When a surface Ru atom (bonded to H and 9 Ru; level with the adsorbate-free surface's top heavy atom; one of 3 alike) beside the adsorbed product of the step aniline → NHPh* + H* (aniline dissociates at a bond to H) on pristine Ru(0001) (adsorbed at a surface density of 0.99 × 10¹⁴ per cm²) is calculated with PBEsol ΔSCF on r2SCAN+rVV10 geometries (remark: its lab check passed, but had no case like this; the product may have lower forms), the core-level Ru 3d5/2 binding energy (from the Fermi level, calibrated to one measured line) is 279.70 eV and the core-level Ru 3d5/2 binding-energy shift (relative to the substrate's own line) is -0.29 eV.